Simulation summary

TaRuN in P4/nmm, tetragonal, nitrogen-site arsenic, 1 of 8 replaced; PBE; lattice parameter along the a axis 2.967 Å; lattice constant c 9.917 Å; average of the 6 shortest interatomic distances from the doping site 2.792 Å; volume change per atom 19.67 %
Ta2TiC3 in P-3m1, trigonal, carbon-site phosphorus (next to 3 Ta and 3 Ti), 1 of 12 replaced; PBEsol; lattice parameter along the a axis 3.152 Å; lattice constant c 7.676 Å; average of the 6 shortest interatomic distances from the doping site 2.360 Å; volume change per atom 3.704 %
Ga3AlAsP2Sb in Aem2, Hg substituting for Al, 1 in 4; PBEsol; lattice parameter along the a axis 8.057 Å; lattice constant b 7.913 Å; lattice constant c 11.49 Å; average of the 4 shortest interatomic distances from the doping site 2.530 Å; volume change per atom 0.916 %
Al6PAs3Sb2 in P1, triclinic, arsenic-site germanium (site 3 of 3), 1 of 6 replaced; PBE; lattice parameter along the a axis 4.127 Å; lattice constant b 7.126 Å; lattice constant c 11.08 Å; average of the 4 shortest interatomic distances from the doping site 2.453 Å; volume change per atom 0.032 %